Compound & Space group & System & Functional & Remark & Result & lab value \\
\hline
MnRuP$_2$ & #11 & -4.5% (100) biaxial strain & AM05 & - & density of states within about 0.2 eV of the Fermi level 0.360 states/eV per atom & - \\
ZrTaSiGe & #25 & - & PBE & - & density of states within about 0.2 eV of the Fermi level 0.433 states/eV per atom & - \\
zinc-blende cuprous bromide & - & - & PBE & - & Poisson's ratio (Hill average) 0.375; longitudinal speed of sound in a polycrystal 3.410 km/s; transverse speed of sound in a polycrystal 1.523 km/s; elastic Debye temperature 178.1 K & longitudinal speed of sound 3.33 km/s (single crystal, low temperature, resonant Brillouin scattering), Debye temperature 207 K (300 K) \\
Si$_4$Ge$_3$C & #215 & +1% (111) biaxial strain & PBEsol & - & volume 18 Å³/atom & - \\
Ga2S2Se & P-3m1 & at 2 GPa & RPBE & - & density of states within about 0.2 eV of the Fermi level 0.396 states/eV per atom & - \\
TiW$_4$Ru$_5$ & #123 & - & PET-OMAD-S (machine-learned potential) & without LO-TO splitting & highest zone-center phonon frequency 286 cm-1 & - \\
InScMn$_2$O$_6$ & #164 & -1.2% (0001) biaxial strain & PET-OMat-S (machine-learned potential) & - & volume 12 Å³/atom & - \\
ZrSnGeSi3N8 & R3m & -1.2% uniaxial strain along [0001] & PET-OMAD-S (machine-learned potential) & - & energy relative to the unstrained cell 1.822 meV/atom; uniaxial stress, positive in tension -4.742 GPa & - \\